Simulation summary

Compound, Space group, System, Method, Density of states within about 0.4 eV of the Fermi level [states/eV per atom]
Co9S8, Fm-3m, +2.25% biaxial strain in the (001) plane, DFT-r2SCAN, 0.478